DFT results

compound, symmetry, functional, remark, enthalpy of formation [eV/atom]
CaMnSiCO6, R3, HSE06 hybrid DFT, -, -2.26
monoclinic palladium boride (Pd2B), No. 12, r2SCAN-L, doubtful: it includes the strain energy of another functional's geometry, -0.11
hexagonal rubidium aluminum silicide (RbAlSi), No. 187, HSE06 hybrid DFT, -, -0.02
LiRhF6, R-3, SevenNet-l3i5 (machine-learned potential), -, -1.85
hexagonal tungsten vanadium carbide (W3VC4), No. 187, WC, doubtful: it includes the strain energy of another functional's geometry, -0.21
monoclinic aluminum gallium sulfide (AlGa3S4), No. 5, DFT-LDA, -, -0.72
rhombohedral intermetallic TiNb3Ru, No. 160, HSE06 hybrid DFT, -, -0.24
tetragonal magnesium cadmium oxide (MgCd4O5), No. 87, r2SCAN meta-GGA, -, -1.55
hexagonal intermetallic Pt2Cu3Al3, No. 189, revTPSS, -, -0.49
monoclinic W2GeSi3, No. 5, MACE-MPA-0 (machine-learned potential), -, -0.16
tetragonal intermetallic Hf2Au3Li, No. 99, DFT-LDA, -, -0.47
tetragonal cadmium zinc selenide (Cd3ZnSe4), No. 121, DFT-LDA, -, -0.57
Sc2SbTe, R-3m, DFT (PBEsol), -, -1.11
tetragonal barium manganese tin germanide (Ba4Mn4Sn3Ge), No. 107, r2SCAN meta-GGA, not the ground state, -0.49
tetragonal intermetallic BaScIn2, No. 123, r2SCAN meta-GGA, -, -0.52
tetragonal MgY2GeN4, No. 121, MS2, doubtful: it includes the strain energy of another functional's geometry, -0.94
monoclinic YLuTi2N2O4, No. 5, MACE-MPA-0 (machine-learned potential), -, -2.78
tetragonal intermetallic Ta2Cu3IrAl2, No. 99, r2SCAN meta-GGA, -, -0.31
tetragonal K2RuClBr5, No. 107, r2SCAN meta-GGA, doubtful: it relaxed to a cell whose proportions differ from the given one's by over 8%, -1.29
cubic intermetallic Li2MgZn, No. 225, DFT (PBEsol), -, -0.08
tetragonal AgAuCdSiS4, No. 82, MACE-MPA-0 (machine-learned potential), -, -0.38
trigonal intermetallic HfTaNb, No. 156, r2SCAN meta-GGA, -, 0.06
trigonal Ga2AlN2As, No. 156, HSE06 hybrid DFT, -, -0.36
ScIn3Se6, R3, DFT (PBEsol), -, -0.76
trigonal barium calcium selenide (Ba2CaSe3), No. 164, r2SCAN meta-GGA, -, -2.33
monoclinic CdZn5S4Te2, No. 8, PET-MAD-S 1.6 (machine-learned potential), -, -0.80
orthorhombic intermetallic NbMo5, No. 65, SevenNet-l3i5 (machine-learned potential), -, -0.07
tetragonal intermetallic ZrTi2CuIn2, No. 139, HSE06 hybrid DFT, -, -0.17
orthorhombic intermetallic CaPd2Al, No. 59, DFT (PBEsol), -, -0.75
tetragonal intermetallic Pd2InSn, No. 123, LAK, -, -0.35
tetragonal B7NP6, No. 119, r2SCAN meta-GGA, -, -0.39
trigonal In4NAs2P, No. 156, PET-MAD-S 1.6 (machine-learned potential), -, -0.15